First-principles data

HISS gives the (010) surface of Rb4NiO4 (C2/m) (12.7 Å film) (remark: doubtful: this k-mesh is coarse for a metal) an ionization energy of 4.81 eV. r2SCAN predicts that the (010) surface of In4GaP4As (Imm2) (8.2 Å film) has an ionization energy of 5.32 eV.